Calculated properties

At the r²SCAN+rVV10 level, bis(cyclopentadienyl)ruthenium adsorbed on bare Ir(111) (1.02 nm² cell) (remark: crowded by its periodic images; the adsorbed molecule has a nearly broken bond) shows a shortest distance from the molecule's Ru to the surface's Ir of 2.49 Å, a shortest distance from the molecule's C to the surface's Ir of 2.10 Å, a largest relative Ru–C bond length change (elongation) in the adsorbed molecule of 109 % and a net molecular charge in the adsorbed state (Bader partitioning) of 0.16 e.